DFT results

crystal, space group, case, functional, result
Y3Ag3ZrSe8, "R-3m, rhombohedral", -, r2SCAN+rVV10, dNN(Zr–Se) 2.73 Å; dNN(Y–Se) 2.85 Å; dNN(Ag–Se) 2.86 Å
C12H10MgO5S, C2/c, -, r2SCAN+rVV10, average net Bader charge per Mg atom 1.77 e; average net Bader charge per H atom 0.18 e; average net Bader charge per C atom 0.06 e; average net Bader charge per O atom -1.39 e; average net Bader charge per S atom 2.61 e
Li2Nb2OsIrGa2, P-4m2, -, r²SCAN, spectral reflectance R(λ) at 450 nm 51 %; spectral reflectance R(λ) at 550 nm 50 %; spectral reflectance R(λ) at 633 nm 50 %; spectral reflectance R(λ) at 650 nm 51 %
NaCa4F10, C2/m, -, r²SCAN, electron occupation of the 2p subshell per fluorine atom 5.7; VBM-referenced center of mass of the occupied F 2p partial DOS -1.27 eV
Na2BaFeV2O8, "C2/m, monoclinic", -, r2SCAN+U, absolute value of the nuclear quadrupole coupling constant of barium 105 MHz; highest NQR transition frequency for Ba 52.8 MHz; principal EFG component Vzz at the Fe site 18.4 ×10²¹ V/m²; electric field gradient asymmetry η at the iron nucleus 0.06; principal EFG component Vzz at the V site -2.31 ×10²¹ V/m²; electric field gradient asymmetry η at the vanadium nucleus 0.14
Y2Mg3Pt4, "P2_1/c, monoclinic", -, r²SCAN, principal EFG component Vzz at the Y site 1.82 ×10²¹ V/m²; electric field gradient asymmetry η at the yttrium nucleus 0.59
Sc2MoAg, "P4/mmm, tetragonal", -, r²SCAN, dNN(Sc–Mo) 2.85 Å; dNN(Sc–Ag) 2.99 Å
Y2VO5, "P2_12_12_1, orthorhombic", -, r2SCAN+U, bulk modulus B0 157 GPa
MgPt4, Imma, -, r²SCAN, average net Bader charge per Mg atom 1.67 e; average net Bader charge per Pt atom -0.42 e
La4PdAl, P21/m, -, r²SCAN, plasma frequency 2.43 eV; square root of the mean-square Fermi velocity 2.54 ×10⁵ m/s; interconnect figure of merit ρλ 23.5 ×10⁻¹⁶ Ω m²; lowest plasma frequency ωp 2.19 eV; max. plasma freq. 2.63 eV; ρλ product along the best axis 21.8 ×10⁻¹⁶ Ω m²
HgInSCl, R3m, -, r2SCAN+rVV10, in-plane (ab) hole effective mass 0.67 m₀; c-axis hole effective mass 3.6 m₀
Ag4Zn2Al, "Cmmm, orthorhombic", -, r²SCAN, rigidity modulus 30.1 GPa; modulus of elasticity in tension 81.7 GPa; negative ratio of transverse to axial strain 0.36; ρ 8.24 g/cm³; bulk modulus 94.1 GPa; Ranganathan–Ostoja-Starzewski anisotropy index 1.8
Sr3Th3UN8, "R-3m, rhombohedral", -, r²SCAN, principal EFG component Vzz at the Sr site -7.37 ×10²¹ V/m²; electric field gradient asymmetry η at the strontium nucleus 0.62; absolute value of the nuclear quadrupole coupling constant of strontium 54.4 MHz; highest NQR transition frequency for Sr 8.78 MHz; principal EFG component Vzz at the Th site 52.5 ×10²¹ V/m²; electric field gradient asymmetry η at the thorium nucleus 0.48
Sc4NiCu2Zn, R-3m, -, r²SCAN, colour parameter L* 69; colour parameter a* 0.00; yellowness (b*) 3; chroma in the CIE L*a*b* colour space 3
Rb3TbSc2Se6, "C2/m, monoclinic", -, r2SCAN+rVV10 shifted to the HSE06 gap, refractive index extrapolated to infinite wavelength 2.35; high-frequency relative permittivity 5.53; real refractive index (589 nm) 2.54; Δn (long-wavelength limit) 0.138; Δn at 589 nm 0.209; photon energy hν at the 1 per micron onset of direct absorption 3.17 eV
BaHg2F8, I422, -, r²SCAN, net spin moment 0.00 μB per atom
YRuPtGe2, "I-4m2, tetragonal", -, r²SCAN, position of the reflectivity dip 420 nm; reflectivity at the dip wavelength 37 %
CaPt7Sb2P2, "I4/mmm, tetragonal", Sb-121 Moessbauer spectrometry, r²SCAN, Sb isomer shift relative to InSb -1.26 mm/s; Sb quadrupole coupling constant 5.73 mm/s; principal EFG component Vzz at the Sb site -13.1 ×10²¹ V/m²; electric field gradient asymmetry η at the antimony nucleus 0.00
K2LaPaS4, "P2/m, monoclinic", -, r2SCAN+rVV10, mean atomic volume 27.4 Å3/atom
MgTa3Ru4, "Pmmm, orthorhombic", -, r²SCAN, bulk modulus B0 237 GPa
Sr2Ag(AsO4)2, "C2/m, monoclinic", -, r²SCAN, Bader volume averaged over Ag sites 20.2 Å^3; Bader volume averaged over Sr sites 17.6 Å^3; Bader volume averaged over As sites 7.8 Å^3; Bader volume averaged over O sites 16.3 Å^3
Sc2CoPd, "P4/mmm, tetragonal", -, r²SCAN, principal EFG component Vzz at the Sc site -0.34 ×10²¹ V/m²; electric field gradient asymmetry η at the scandium nucleus 0.24; absolute value of the nuclear quadrupole coupling constant of scandium 1.83 MHz; highest NQR transition frequency for Sc 0.391 MHz; principal EFG component Vzz at the Co site -1.45 ×10²¹ V/m²; electric field gradient asymmetry η at the cobalt nucleus 0.00
ScPdAg2, "F-43m, cubic", -, r²SCAN, colour parameter L* 60; colour parameter a* 4; yellowness (b*) -18; chroma in the CIE L*a*b* colour space 19
CsYSe2, "P6_3/mmc, hexagonal", -, r2SCAN+rVV10, DOS effective mass md* of the conduction band 1.2 m₀; CB effective density of states at room temperature 3.3e+19 cm^-3; energy difference between the first and second conduction bands 0.26 eV; mh* 0.96 m₀; hole density-of-states effective mass 3.2 m₀; valence band effective density of states Nv at room temperature 1.5e+20 cm^-3